formula	space group	method	result	experiment
rhombohedral Fe(H₂PO₄)₃	R3̄c	HSE06	electronic permittivity 2.28; refractive index 1.51; birefringence 0.003; reflectance below the gap 0.041; electronic polarisability 19.2 Å³ per formula unit	-
orthorhombic cadmium germanium nitride (CdGeN₂)	Pna2₁	r²SCAN	electronic permittivity 6.10; ionic permittivity 5.27; refractive index 2.47; birefringence 0.039; reflectance below the gap 0.179; electronic polarisability 7.88 Å³ per formula unit	-
GaPSe4	P21/c	r2SCAN and r2SCAN+rVV10	electronic permittivity 6.13; ionic permittivity 1.59; refractive index 2.48; birefringence 0.241; reflectance below the gap 0.180; electronic polarisability 23.9 Å³ per formula unit	-
CdZnTeSe	I212121	HSE06	electronic permittivity 6.72; refractive index 2.59; birefringence 0.026; reflectance below the gap 0.197; electronic polarisability 17.6 Å³ per formula unit	-
Ba3SbP	P21/c	r2SCAN and r2SCAN+rVV10	electronic permittivity 8.61; ionic permittivity 10.6; refractive index 2.93; birefringence 0.169; reflectance below the gap 0.242; electronic polarisability 33.8 Å³ per formula unit	-
monoclinic CuS₂O₅	C2/c	r2SCAN+rVV10 and HSE06	electronic permittivity 3.15; ionic permittivity 2.74; refractive index 1.77; birefringence 0.187; reflectance below the gap 0.078; electronic polarisability 10.7 Å³ per formula unit	-
triclinic Sr₂WN₃	P1̄	HSE06	electronic permittivity 5.42; refractive index 2.33; birefringence 0.255; reflectance below the gap 0.159; electronic polarisability 14.7 Å³ per formula unit	-
half-Heusler VCoSn	-	r²SCAN	electronic permittivity 27.5; ionic permittivity 16.8; refractive index 5.25; birefringence 0.000; reflectance below the gap 0.462; electronic polarisability 10.3 Å³ per formula unit	-
tetragonal SrLaVO₄	I4mm	r2SCAN+U and HSE06	electronic permittivity 4.46; ionic permittivity 20.8; refractive index 2.11; birefringence 0.025; reflectance below the gap 0.128; electronic polarisability 12.1 Å³ per formula unit	-
YAlTe3	Ama2	HSE06	electronic permittivity 6.39; refractive index 2.53; birefringence 0.367; reflectance below the gap 0.188; electronic polarisability 27.7 Å³ per formula unit	-
triclinic BaCo₄InO₇	P1	HSE06	electronic permittivity 4.63; refractive index 2.15; birefringence 0.061; reflectance below the gap 0.134; electronic polarisability 22.3 Å³ per formula unit	-
rhombohedral K₃(B₁₂H₁₂)I	R3̄m	HSE06	electronic permittivity 2.89; refractive index 1.70; birefringence 0.005; reflectance below the gap 0.067; electronic polarisability 31.0 Å³ per formula unit	-
α-Al₄SiC₄	-	r²SCAN	electronic permittivity 7.13; ionic permittivity 7.34; refractive index 2.67; birefringence 0.177; reflectance below the gap 0.207; electronic polarisability 16.2 Å³ per formula unit	-
Na2TiSi4O11	I4/m	HSE06	electronic permittivity 2.81; refractive index 1.67; birefringence 0.165; reflectance below the gap 0.064; electronic polarisability 20.2 Å³ per formula unit	refractive index 1.612 (narsarsukite, at 589 nm, tetragonal)
B1 calcium polonide	-	HSE06	electronic permittivity 6.73; refractive index 2.59; birefringence 0.000; reflectance below the gap 0.197; electronic polarisability 10.8 Å³ per formula unit	-
orthorhombic Y₂SeS₂	Immm	HSE06	electronic permittivity 5.42; refractive index 2.33; birefringence 0.125; reflectance below the gap 0.159; electronic polarisability 19.4 Å³ per formula unit	-
phosgenite-type lead bromocarbonate	-	HSE06	electronic permittivity 4.67; refractive index 2.16; birefringence 0.042; reflectance below the gap 0.135; electronic polarisability 21.1 Å³ per formula unit	-
tetragonal ZnInAlSe₄	I4̄	HSE06	electronic permittivity 6.14; refractive index 2.48; birefringence 0.007; reflectance below the gap 0.181; electronic polarisability 26.5 Å³ per formula unit	-
monoclinic CsLuW₂O₈	P2/c	r²SCAN	electronic permittivity 3.70; ionic permittivity 11.8; refractive index 1.92; birefringence 0.178; reflectance below the gap 0.100; electronic polarisability 20.3 Å³ per formula unit	-
triclinic Sm₃AuO₆	P1̄	r²SCAN	electronic permittivity 4.75; ionic permittivity 12.2; refractive index 2.18; birefringence 0.307; reflectance below the gap 0.137; electronic polarisability 19.2 Å³ per formula unit	-
triclinic C₈H₂₀Br₂CoO₆	P1̄	HSE06	electronic permittivity 2.55; refractive index 1.60; birefringence 0.041; reflectance below the gap 0.053; electronic polarisability 28.0 Å³ per formula unit	-
triclinic CsHIF₇	P1̄	HSE06	electronic permittivity 2.17; refractive index 1.47; birefringence 0.030; reflectance below the gap 0.037; electronic polarisability 11.1 Å³ per formula unit	-
hexagonal neptunium tribromide (NpBr₃)	P6₃/m	HSE06	electronic permittivity 4.48; refractive index 2.12; birefringence 0.066; reflectance below the gap 0.128; electronic polarisability 15.3 Å³ per formula unit	-
cubic strontium chloride	-	r2SCAN and r2SCAN+rVV10	electronic permittivity 2.79; ionic permittivity 4.17; refractive index 1.67; birefringence 0.000; reflectance below the gap 0.063; electronic polarisability 7.50 Å³ per formula unit	electronic permittivity 2.72 (fluorite, low temperature), refractive index 1.6
orthorhombic Rb₃TaS₄	Pnma	HSE06	electronic permittivity 3.39; refractive index 1.84; birefringence 0.021; reflectance below the gap 0.088; electronic polarisability 26.7 Å³ per formula unit	-
orthorhombic PtGeS	Pca2₁	HSE06	electronic permittivity 14.7; refractive index 3.84; birefringence 0.094; reflectance below the gap 0.344; electronic polarisability 10.1 Å³ per formula unit	-
hexagonal NaNbSe₂	P6₃/mmc	r²SCAN	electronic permittivity 11.7; ionic permittivity 1.61; refractive index 3.42; birefringence 1.360; reflectance below the gap 0.300; electronic polarisability 15.2 Å³ per formula unit	-
rhombohedral KTbS₂	R3̄m	HSE06	electronic permittivity 4.38; refractive index 2.09; birefringence 0.238; reflectance below the gap 0.125; electronic polarisability 13.0 Å³ per formula unit	-
Lu(SeO3)F	P21/m	r²SCAN	electronic permittivity 2.90; ionic permittivity 4.82; refractive index 1.70; birefringence 0.229; reflectance below the gap 0.068; electronic polarisability 8.86 Å³ per formula unit	-
orthorhombic LiV₂O₅	Pmn2₁	HSE06	electronic permittivity 4.11; refractive index 2.03; birefringence 0.356; reflectance below the gap 0.115; electronic polarisability 11.5 Å³ per formula unit	-
orthorhombic YGaS₃	Ama2	HSE06	electronic permittivity 4.79; refractive index 2.19; birefringence 0.283; reflectance below the gap 0.139; electronic polarisability 16.9 Å³ per formula unit	-
CaTiF6	R-3	r²SCAN	electronic permittivity 2.11; ionic permittivity 4.03; refractive index 1.45; birefringence 0.004; reflectance below the gap 0.034; electronic polarisability 8.53 Å³ per formula unit	-